Calculated properties

* slab of Si(110) whose top-layer atoms are each capped with one H, etch step (*Si)(*SiH)2SiH + F2(g) → (*SiH)2SiHF + *SiF (F2 breaking the Si-Si back bond), A_cell = 1.25 nm²: r2SCAN+rVV10 (remark: its k-points omit Γ, so the gap may be too wide) computed gap of the thin slab with its surface states (before the step) 2.07 eV, computed gap of the thin slab with its surface states (after the step, with any gaseous product gone) 2.08 eV
* hydroxylated α-cristobalite SiO2(101) (4.9 OH/nm², single silanols), etch step (*O)3Ti(OH) + HCl(g) → (*O)3TiCl + H2O(g) (HCl replacing OH; Ti in place of the reacting Si atom), A_cell = 1.63 nm²: HSE06-D3(BJ)//r2SCAN+rVV10 (remark: the saddle covers only a later part of the step) computed gap of the thin slab with its surface states (at the transition state) 5.57 eV
* β-Si3N4(0001) (F: 6.0 nm⁻², NH: 6.0 nm⁻²), etch step (*N)2(*NH)SiF + CH3F(g) → (*N)2SiF2 + *NH(CH3) (CH3F breaking the Si-N back bond (to *NH)), A_cell = 1.50 nm²: r2SCAN+rVV10 (remark: one edge is a state of the slab's back) computed gap of the thin slab with its surface states (before the step) 4.59 eV, computed gap of the thin slab with its surface states (with the products adsorbed) 4.55 eV